Computed values

Q: What does HSE06 give for SrFeBi2O6 (space group R3) (spins up-up-down) (remark: doubtful: the k-mesh, or the interpolation on it, may be too coarse)?
A: The energy referenced to the calculation started from parallel spins is -0.761 meV per Fe atom.

Task: estimate the MS0 result for Fe2TlTe3 (space group Cmcm) (spins up-down-up-down) (remark: doubtful).
Answer: energy referenced to the calculation started from parallel spins -33.80 meV per Fe atom

Q: What does r²SCAN give for Fe3C (space group R-3c) (spins up-up-down) (remark: doubtful)?
A: The energy referenced to the calculation started from parallel spins is 127.8 meV per Fe atom.

Task: estimate the HSE06 result for TiFe2In (space group P4/mmm) (spins up-up-down-down) (remark: doubtful: it includes the strain energy of another functional's geometry).
Answer: energy referenced to the calculation started from parallel spins 112.6 meV per Fe atom

Q: What does r²SCAN give for Sr3Fe3Si2NbO14 (space group P321) (spins 120° order)?
A: The energy referenced to the calculation started from parallel spins is -37.97 meV per Fe atom.

Task: estimate the LDA result for FeRhPd2 (space group P4/mmm) (spins 120° spiral) (remark: doubtful).
Answer: energy referenced to the calculation started from parallel spins 34.99 meV per Fe atom

Task: estimate the LDA result for Zr2FeIr (space group P4/mmm) (spins 120° spiral) (remark: doubtful).
Answer: energy referenced to the calculation started from parallel spins 18.49 meV per Fe atom

Task: estimate the HSE06 result for KFeO3 (space group Pm-3m) (spins up-up-down) (remark: doubtful).
Answer: energy referenced to the calculation started from parallel spins 396.5 meV per Fe atom